Simulation summary

Within r2SCAN+rVV10, Ca<sub>4</sub>I<sub>5</sub>Cl<sub>3</sub> (#8) is found to have a hole effective mass (harmonic mean over directions) of 0.935 m0 and a ΔE<sub>mix</sub> vs. R-3m CaI<sub>2</sub> and R-3m CaCl<sub>2</sub> of 16.55 meV atom⁻¹.

YLaSiSe (#160) (lattice fixed to that of LaYGeSe) was studied in r2SCAN meta-GGA, where its average nearest-neighbor distance equals 2.967 angstrom and its mean bond length between the Si site and its 6 nearest neighbours equals 2.967 angstrom.

LaSr (#129) was studied in DFT (PBEsol) (remark: without LO-TO splitting), where its highest Γ-point phonon frequency equals 112 cm-1.

InSc<sub>2</sub>N<sub>3</sub> (#164) ((0001) plane strained biaxially by -3.6%) was studied in r2SCAN meta-GGA, where its cell volume per atom equals 11.2 Å³/atom.